Computed values

## K₃BrF₆ [P2₁/c, monoclinic]
r2SCAN shifted to the HSE06 gap results
long-wavelength index of refraction: 1.50
high-frequency dielectric constant: 2.25
n at 589 nm: 1.52
long-wavelength birefringence: 0.197
double refraction for 589 nm light: 0.214
constringence: 38

## Rb3La2ErSe6 [C2/m]
r2SCAN+rVV10 shifted to the HSE06 gap results
long-wavelength index of refraction: 2.24
high-frequency dielectric constant: 5.01
n at 589 nm: 2.38
long-wavelength birefringence: 0.113
double refraction for 589 nm light: 0.153
constringence: 11

## Rb₃YSc₂Te₆ [C2/m, monoclinic]
r2SCAN shifted to the HSE06 gap with spin–orbit coupling results
long-wavelength index of refraction: 2.54
high-frequency dielectric constant: 6.44
n at 589 nm: 3.00
long-wavelength birefringence: 0.201
double refraction for 589 nm light: 0.519
photon energy hν at the 1 per micron onset of direct absorption: 2.16 eV

## rhombohedral Fe-I boracite (Fe₃B₇O₁₃I)
r2SCAN+U shifted to the HSE06 gap results
long-wavelength index of refraction: 1.85
high-frequency dielectric constant: 3.42
n at 589 nm: 1.88
long-wavelength birefringence: 0.002
double refraction for 589 nm light: 0.002
constringence: 40
expt.: Fe3B7O13I (boracite): size of the birefringence = 0.002 (single crystal, 298 K, switchable, sign reverses on 180° ferroelectric switching, light along polar axis)

## Li₂SrThF₈ [I-4, tetragonal]
r2SCAN shifted to the HSE06 gap results
long-wavelength index of refraction: 1.47
high-frequency dielectric constant: 2.16
n at 589 nm: 1.48
long-wavelength birefringence: 0.016
double refraction for 589 nm light: 0.016
constringence: 100

## ZnGe₂Br₆ [C2/c, monoclinic]
r2SCAN+rVV10 shifted to the HSE06 gap results
long-wavelength index of refraction: 2.20
high-frequency dielectric constant: 4.83
n at 589 nm: 2.33
long-wavelength birefringence: 0.101
double refraction for 589 nm light: 0.165
constringence: 11

## CsTlHgS₂ [P2/c, monoclinic]
r2SCAN+rVV10 shifted to the HSE06 gap results
long-wavelength index of refraction: 2.46
high-frequency dielectric constant: 6.03
n at 589 nm: 2.72
long-wavelength birefringence: 0.234
double refraction for 589 nm light: 0.287
photon energy hν at the 1 per micron onset of direct absorption: 2.38 eV

## Sc₂VO₅ [Pna2₁, orthorhombic]
r2SCAN+U shifted to the HSE06 gap results
long-wavelength index of refraction: 2.19
high-frequency dielectric constant: 4.81
n at 589 nm: 2.31
long-wavelength birefringence: 0.217
double refraction for 589 nm light: 0.340
photon energy hν at the 1 per micron onset of direct absorption: 2.57 eV

## Rb₂Ca₂BiP [P4mm, tetragonal]
r2SCAN shifted to the HSE06 gap with spin–orbit coupling results
long-wavelength index of refraction: 2.50
high-frequency dielectric constant: 6.25
n at 589 nm: 3.08
long-wavelength birefringence: 0.004
double refraction for 589 nm light: 0.232
photon energy hν at the 1 per micron onset of direct absorption: 1.59 eV

## Zn₂(TeO₃)Br₂ [Pccn, orthorhombic]
r2SCAN+rVV10 shifted to the HSE06 gap results
long-wavelength index of refraction: 1.95
high-frequency dielectric constant: 3.80
n at 589 nm: 2.00
long-wavelength birefringence: 0.036
double refraction for 589 nm light: 0.041
constringence: 24

## K₃Y₂BiO₆ [C2/m, monoclinic]
r2SCAN shifted to the HSE06 gap results
long-wavelength index of refraction: 1.97
high-frequency dielectric constant: 3.89
n at 589 nm: 2.03
long-wavelength birefringence: 0.111
double refraction for 589 nm light: 0.118
constringence: 24

## KBa₄As₃O [I4/mcm, tetragonal]
r2SCAN+rVV10 shifted to the HSE06 gap results
long-wavelength index of refraction: 2.57
high-frequency dielectric constant: 6.61
n at 589 nm: 2.95
long-wavelength birefringence: 0.033
double refraction for 589 nm light: 0.063
photon energy hν at the 1 per micron onset of direct absorption: 2.10 eV

## Sr₂TaN₃ [C2/c, monoclinic]
r2SCAN shifted to the HSE06 gap results
long-wavelength index of refraction: 2.30
high-frequency dielectric constant: 5.28
n at 589 nm: 2.41
long-wavelength birefringence: 0.049
double refraction for 589 nm light: 0.037
constringence: 15

## Ti3SIBr6 [P3m1]
r2SCAN+U+rVV10 shifted to the HSE06 gap results
long-wavelength index of refraction: 2.22
high-frequency dielectric constant: 4.92
n at 589 nm: 2.46
long-wavelength birefringence: 0.151
double refraction for 589 nm light: 0.342
photon energy hν at the 1 per micron onset of direct absorption: 2.17 eV

## AcZn₂PN₄ [I-42m, tetragonal]
r2SCAN shifted to the HSE06 gap with spin–orbit coupling results
long-wavelength index of refraction: 2.36
high-frequency dielectric constant: 5.56
n at 589 nm: 2.44
long-wavelength birefringence: 0.089
double refraction for 589 nm light: 0.094
constringence: 24

## RbNaNi₂Cl₈ [R-3, rhombohedral]
r2SCAN+U+rVV10 shifted to the HSE06 gap results
long-wavelength index of refraction: 1.90
high-frequency dielectric constant: 3.61
n at 589 nm: 2.10
long-wavelength birefringence: 0.012
double refraction for 589 nm light: 0.017
photon energy hν at the 1 per micron onset of direct absorption: 2.64 eV

## Na4SiSe4 [Pnma]
r2SCAN+rVV10 shifted to the HSE06 gap results
long-wavelength index of refraction: 2.07
high-frequency dielectric constant: 4.29
n at 589 nm: 2.17
long-wavelength birefringence: 0.006
double refraction for 589 nm light: 0.011
constringence: 16

## TeSe₂ [C2, monoclinic]
r2SCAN+rVV10 shifted to the HSE06 gap results
long-wavelength index of refraction: 3.85
high-frequency dielectric constant: 14.8
n at 589 nm: 4.55
long-wavelength birefringence: 0.815
double refraction for 589 nm light: 1.193
photon energy hν at the 1 per micron onset of direct absorption: 1.26 eV

## RhF₃ [C2/c, monoclinic]
r2SCAN shifted to the HSE06 gap results
long-wavelength index of refraction: 2.12
high-frequency dielectric constant: 4.49
n at 589 nm: 2.39
long-wavelength birefringence: 0.212
double refraction for 589 nm light: 0.505
photon energy hν at the 1 per micron onset of direct absorption: 2.46 eV

## C₁₅H₁₂ClNO₂ [C2, monoclinic]
r2SCAN+rVV10 shifted to the HSE06 gap results
long-wavelength index of refraction: 1.76
high-frequency dielectric constant: 3.11
n at 589 nm: 1.81
long-wavelength birefringence: 0.159
double refraction for 589 nm light: 0.177
constringence: 24

## RbDy₂CuS₄ [Cmcm, orthorhombic]
r2SCAN shifted to the HSE06 gap results
long-wavelength index of refraction: 2.36
high-frequency dielectric constant: 5.55
n at 589 nm: 2.51
long-wavelength birefringence: 0.126
double refraction for 589 nm light: 0.152
photon energy hν at the 1 per micron onset of direct absorption: 2.53 eV

## K3Ba2TcO6 [C2/m]
r2SCAN shifted to the HSE06 gap results
long-wavelength index of refraction: 2.01
high-frequency dielectric constant: 4.03
n at 589 nm: 1.75
long-wavelength birefringence: 0.240
double refraction for 589 nm light: 0.705
photon energy hν at the 1 per micron onset of direct absorption: 1.79 eV

## CaAgSeF [P4/nmm]
r2SCAN shifted to the HSE06 gap results
long-wavelength index of refraction: 2.38
high-frequency dielectric constant: 5.65
n at 589 nm: 2.65
long-wavelength birefringence: 0.016
double refraction for 589 nm light: 0.153
photon energy hν at the 1 per micron onset of direct absorption: 2.08 eV

## Cs₃CrH₆ [Fm-3m, cubic]
r2SCAN shifted to the HSE06 gap results
long-wavelength index of refraction: 1.76
high-frequency dielectric constant: 3.09
n at 589 nm: 1.80
constringence: 29
photon energy hν at the 1 per micron onset of direct absorption: 4.71 eV
calculated optical absorption onset relative to E_g: 0.31 eV

## ZnTe [Pmmn, orthorhombic]
r2SCAN+rVV10 shifted to the HSE06 gap results
long-wavelength index of refraction: 2.72
high-frequency dielectric constant: 7.40
n at 589 nm: 3.04
long-wavelength birefringence: 0.133
double refraction for 589 nm light: 0.201
photon energy hν at the 1 per micron onset of direct absorption: 2.48 eV
expt.: ZnTe (F-43m): refractive index = 3.1 (single crystal, at 590 nm), electronic permittivity = 7.28 (300 K)

## rhombohedral CsGeCl3 [R3m]
r2SCAN+rVV10 shifted to the HSE06 gap results
long-wavelength index of refraction: 2.01
high-frequency dielectric constant: 4.04
n at 589 nm: 2.16
long-wavelength birefringence: 0.040
double refraction for 589 nm light: 0.057
photon energy hν at the 1 per micron onset of direct absorption: 2.46 eV

## Ce3N4 [R-3m]
r2SCAN shifted to the HSE06 gap results
long-wavelength index of refraction: 3.16
high-frequency dielectric constant: 10.0
n at 589 nm: 3.77
long-wavelength birefringence: 0.173
double refraction for 589 nm light: 0.144
photon energy hν at the 1 per micron onset of direct absorption: 2.29 eV

## NaSr₂DyF₈ [I-4m2, tetragonal]
r2SCAN shifted to the HSE06 gap results
long-wavelength index of refraction: 1.46
high-frequency dielectric constant: 2.13
n at 589 nm: 1.47
long-wavelength birefringence: 0.002
double refraction for 589 nm light: 0.002
constringence: 100

## Li₂Ni₃O₆ [P-1, triclinic]
r2SCAN+U shifted to the HSE06 gap results
long-wavelength index of refraction: 2.55
high-frequency dielectric constant: 6.49
n at 589 nm: 3.01
long-wavelength birefringence: 0.488
double refraction for 589 nm light: 0.584
photon energy hν at the 1 per micron onset of direct absorption: 2.10 eV

## BaCaFeSe₃ [Cmcm, orthorhombic]
r2SCAN+rVV10 shifted to the HSE06 gap results
long-wavelength index of refraction: 2.30
high-frequency dielectric constant: 5.28
n at 589 nm: 2.46
long-wavelength birefringence: 0.021
double refraction for 589 nm light: 0.112
photon energy hν at the 1 per micron onset of direct absorption: 2.50 eV

## Fe2OF2 [C2/c]
r2SCAN+U shifted to the HSE06 gap results
long-wavelength index of refraction: 1.76
high-frequency dielectric constant: 3.10
n at 589 nm: 1.79
long-wavelength birefringence: 0.019
double refraction for 589 nm light: 0.023
constringence: 30

## MgHBr [Pbca, orthorhombic]
r2SCAN+rVV10 shifted to the HSE06 gap results
long-wavelength index of refraction: 1.85
high-frequency dielectric constant: 3.42
n at 589 nm: 1.89
long-wavelength birefringence: 0.020
double refraction for 589 nm light: 0.022
constringence: 31